First-principles data

According to HSE06 (relaxed in HSE06), interstitial oxygen in amorphous In2O3 (at a site where it rests at charge 0 as a peroxide ion, with O bonded to In at 2.24 Å, In at 2.37 Å, In at 2.47 Å, and O bonded to In at 2.28 Å, In at 2.29 Å, In at 2.31 Å, Fermi level at the conduction band minimum, against ½O2) (remark: a learned potential made the glass; not checked against measurements, and a related check on crystals missed; one site in one model) has an E_f (q = 0) of 0.63 eV, an E_f (q = -1) of 0.49 eV and an E_f (q = -2) of -0.26 eV.
According to HSE06 on r2SCAN geometries, an O atom (bonded to 2 In, 1 Ga and 1 Zn; 2.61 Å from the defect) at an O vacancy holding two H (charge 0; as two H on metals; the missing O was bonded to 2 Ga and 1 Zn; nearest metals Zn at 1.8 Å, Ga at 2.0 Å, Ga at 2.2 Å, In at 3.6 Å and Zn at 3.7 Å) in a-InGaZnO4 (cooling rate 270 K/ps) (remark: such values missed their lab check; a learned potential made the glass; includes a lasting rearrangement of the glass) has a ¹⁷O quadrupolar coupling constant C_Q of 2.69 MHz.
At the HSE06 level, H on O's site in a stack of orthorhombic Hf0.5Zr0.5O2 between TiN(111) electrodes with 5.6 more O per nm² (8.0 Å from the electrode's outer plane at interface 1, in the orthorhombic Hf0.5Zr0.5O2, at a site bonded to 2 Hf + 1 Zr, 6.3×10¹³ per cm²) (remark: one site in one model; the defect moves or rebonds away from this site; includes another atom's leaving its site; includes a false magnetism of the electrode; far spins add noise; not checked against measurements) shows a defect formation energy at the electrode Fermi level, referenced to H2 and O2 molecules of 4.96 eV.
At the transition-state theory on r2SCAN+rVV10 level, the reaction [C2H3O2]* + HfCl4 → Cl* + [C2H3O2]HfCl3 at a full inhibitor layer of acetic acid (bound by AcOH + OH* → C2H3O2* + H2O; 0.7 per nm²) on methylated a-SiO2 (SiOCH model) with 2.8 Si-CH3 and 1.4 OH per nm² (at a gas pressure of 10 Pa, in a 1.45 nm² simulation cell) (remark: not checked against measurements; one patch of a glass that a learned potential made; the slab may have a lower form; with estimated vibrations) shows a log10 of the site-normalized net reaction rate in s⁻¹ at 150 °C, with competing channels neglected of -5.4, a log10 of the site-normalized net reaction rate in s⁻¹ at 250 °C, with competing channels neglected of -4.6 and a log10 of the site-normalized net reaction rate in s⁻¹ at 350 °C, with competing channels neglected of -4.1.
According to transition-state theory on rev-vdW-DF2//r2SCAN+rVV10, tetrakis(dimethylamido)hafnium adsorbed on a full inhibitor layer of 1,3-dimethylimidazol-2-ylidene (bound by IMe → C5H7N2* + ½ H2; 3.4 per nm²), less one molecule per cell, on clean Cu(111) (simulation cell cross-section 1.48 nm²) (remark: not checked against measurements; with estimated vibrations) has an Arrhenius E_des for intact molecular desorption at 250 °C of 0.73 eV, a 150 °C rate constant for desorption as the intact molecule, as log10(k/s⁻¹) of 10.4 and a 250 °C rate constant for desorption as the intact molecule, as log10(k/s⁻¹) of 12.1.
At the RPBE//rev-vdW-DF2 level, *CH3NH2 → *CH2NH2 + *H on Al3Ta(110) (Al-terminated) shows a transition-state energy relative to the adsorbed reactant of 1.75 eV and an apparent activation energy relative to the gas-phase reactant of 1.14 eV.
According to transition-state theory on RPBE with PBEsol's prefactor, a lone Ru ad-atom on Hf(0001) (remark: the same calculation in r2SCAN+rVV10 missed its lab check on barriers; the slab's magnetism may be an artefact) has a site-to-site jump frequency per path along the easiest direction at 25 °C of 4.9e+07 s⁻¹, a site-to-site jump frequency per path along the easiest direction at 100 °C of 4.7e+08 s⁻¹, a site-to-site jump frequency per path along the easiest direction at 250 °C of 6.2e+09 s⁻¹ and a site-to-site jump frequency per path along the easiest direction at 400 °C of 2.6e+10 s⁻¹.
According to optB88-vdW//rev-vdW-DF2, SiICH2CHCH2* on the Ni-terminated δ-Ni2Si(100) surface (axes b < a < c) (remark: the same calculation in rev-vdW-DF2 missed its lab check) has a formation energy w.r.t. CH4(g) + SiH4(g) + HI(g) + H2(g) of -0.15 eV.
At the PBEsol level, perovskite-structured NaTaO3 ((001) film at +3% biaxial strain, space group Cc, pseudocubic axes a ≤ b, single domain at 0 K and fixed strain) (remark: the same calculation in r2SCAN+rVV10 missed its lab check; a very soft mode makes the permittivity uncertain normal to the film; the cell is polar, so this may be a frozen ferroelectric's response; the soft mode is very sensitive to the pseudopotentials) shows an average static permittivity ⟨εs⟩ of 62.6, a static dielectric constant εs normal to the film plane of 62.2, a static dielectric constant along a of 62.2, an εb(0) of 63.3 and a c-axis static dielectric constant of 62.2.
According to PBE0-D3(BJ)/SMD//B3LYP-D4, the aqueous cleavage of the Si-O bond of Si(OH)3-OB(OH)3⁻ (a cluster model of borosilicate glass) by water (helped by H3PO4) (with 3 extra explicit water molecules and 1 M etchant, via an associative route) (remark: this method missed its lab check) has a Gibbs free energy change from the separated reactants to the product complex at 25 °C of -19.7 kJ/mol.
At the harmonic transition-state theory on r2SCAN+rVV10//rev-vdW-DF2 level, the Mo(C2H5)F5* fragmentation step giving MoF5* + C2H5* on an Mo(110) slab (remark: the same calculation in rev-vdW-DF2 missed its lab check on barriers; only an estimate, as no saddle converged; a reactant or product has no intact minimum) shows a 300 °C reverse rate constant per site at unit coverages, log10(k/s⁻¹) of 1.2.
At the LAK on r2SCAN geometries level, the nearest metal to an H on metal at an O vacancy holding two H (charge +2) in amorphous In-Ga-Zn-O (In:Ga:Zn = 4:2:3) (remark: such values missed their lab check, which had only other elements; a learned potential made the glass) shows a mean absolute nuclear quadrupole coupling constant C_Q of indium-115 across 4 sites where that atom is indium of 263 MHz, a ¹¹⁵In quadrupole coupling e²qQ/h (C_Q), smallest magnitude among 4 sites occupied by In of 191 MHz, a magnitude of the ¹¹⁵In NQCC C_Q, highest of 4 In-occupied sites of 343 MHz and a 1σ variation over 4 In sites in the unsigned ¹¹⁵In NMR quadrupolar coupling C_Q of 71 MHz.
At the ωB97M-V/SMD//B3LYP-D4 level, the aqueous oxidation of the Si-H bond of Si(OSiH3)(SiH3)(OH)-H (a cluster model of silicon with oxygen) by HO2⁻ (explicit solvation by 3 extra waters, 1 molar etchant, oxidation in more than one elementary step) (remark: this method missed its lab check; probably too high, as this functional overestimates saddles with a long O-O bond) shows a gas-phase electronic term ΔE‡_gas of the Gibbs energy of activation at 25 °C of 47.6 kJ/mol, a continuum solvation contribution to ΔG‡ at 25 °C of 10.3 kJ/mol, a ZPE correction to the activation free energy at 25 °C of -4.8 kJ/mol, a thermal enthalpy contribution to the Gibbs free energy of activation at 25 °C of -2.5 kJ/mol and an entropy term (-TΔS) of the free energy barrier at 25 °C of 8.6 kJ/mol.
At the HSE06-D3(BJ)//r2SCAN+rVV10 level, the reaction ScBr* + 2 F* → Sc vacancy + ScF2Br(g) at a top Sc atom (originally bonded to 5 F) on fivefold-coordinated site on ScF3(100) (1.62 nm^2 surface supercell) (remark: not checked against measurements; the vacancy's form may be peculiar to r2SCAN+rVV10) shows an energy required for desorption of the etch product of 5.91 eV.
According to ωB97M-V//ωB97X-D3(BJ), gaseous CoF2(NH2) (name: amidodifluorocobalt) has a spin multiplicity of the ground state of 5.
At the LAK on r2SCAN geometries level, heavily hafnium-doped ZnO (P63mc, 2.78% of the zinc replaced, 1.2×10²¹ dopant atoms/cm³) (neutral dopants on a regular lattice, r2SCAN cell of the dopant-free crystal, SOC off) (remark: not checked against measurements) shows an energy shift of the top of the valence band on doping, with the cores of the host atoms lined up of -0.003 eV, a remaining spectral weight at the top of the valence band of 82 %, a Hf contribution to the valence band maximum of 0.1 %, a CBM shift upon doping, with host-core alignment of -0.050 eV, a CBM spectral weight of 99 % and a Hf character of the CBM of 1.6 %.
According to ωB97X-D3(BJ), gaseous SiMe3(dmp)⁺ (doublet, rearranged, cation of: (3-dimethylaminopropyl)trimethylsilane) has a ZPE of 7.639 eV.
According to PBE0-D3(BJ), gaseous AgI has an Ag-I bond distance, center to ligand of 2.561 Å, an IAO net atomic charge on the central silver atom of 0.50 e and a q_Bader(Ag), central atom of 0.39 e.
At the rev-vdW-DF2 level, the reaction Ni(dmap)* + O* → Ni(CH3N(CH3)CH2C(CH3)O)* + OH* on Ni(111) (dmap: 1-dimethylamino-2-propoxide) (remark: this method puts whole depositions too far uphill) shows an energy change of the surface reaction, each species adsorbed on its own of 0.33 eV.
According to transition-state theory on r2SCAN+rVV10, the reaction Si-O + H2 → Si-H + H-O of one molecule with one Si-O bond in FSG dielectric (SiOF) with [F] = 7 at.% (Si36F8O68) (attack on Si bonded to 4 O, cleaving one typical 1.62 Å bond to O that bridges 2 Si at 142°) (remark: not checked against measurements; the glass is a bond-switching model; no tunnelling or back reaction) has a log₁₀ A (pre-exponential factor A in s⁻¹, with zero-point correction, 900 °C) of 8.5.
At the LDA level, the 8-formula-unit anatase TiO2 cell containing 1 Ta_Ti and 1 N_O (T = 0 K, single domain, strain fixed at the zero-stress geometry, most favorable configuration found, SG Cm, ideal anatase cell axes, a ≤ b) (remark: the same calculation in r2SCAN+rVV10 missed its lab check) shows a large-signal εr (E ∥ b, ±1 MV/cm) of 59.1, a field-induced polarization at 1 MV/cm along the b axis, for the stiffer field polarity of 5.14 μC/cm2, an energy stored per unit volume in a 1 MV/cm field along the stiffer of the ±b directions of 2.55 J/cm³, an induced polarisation along the b axis at 1 MV/cm (softer polarity) of 5.15 μC/cm2 and a stored energy density ∫E dP from 0 to 1 MV/cm along b, on the softer side of the P–E curve of 2.56 J/cm³.
At the r2SCAN-D4//ωB97X-D3(BJ) level, gaseous B(AsH3)⁻ (triplet, in loosely held pieces, anion of: (arsine)boron) (remark: the singlet is spin-contaminated, so the true gap is probably about twice this) shows an electronic energy of the singlet state with respect to the triplet state of 0.18 eV.
According to HSE06 on r2SCAN+rVV10 geometries, yttrium-substituted tetragonal ZrO2 (P42/nmc) with a cation doping level of 6.25%, a compensating vacancy concentration of 1.56% of O sites and sequential dopant filling of adjacent cation layers parallel to (010) of the ferroelectric phase (unstrained Zr30Y2O63 supercell) (remark: the same calculation in r2SCAN+rVV10 missed its lab check) has an energy above the polar orthorhombic phase (Pca2_1) of 10.7 meV per formula unit.
According to HSE06 on r2SCAN+rVV10 geometries, polar Pca2₁ ZrO2 containing Lu on 6.25% of cation sites together with compensating O-site vacancies on 1.56% of O sites ((001) film, +2% biaxial strain, one Zr30Lu2O63 SQS) (remark: not checked against measurements) has a calculated electronic band gap (counting any defect levels) of 4.8 eV.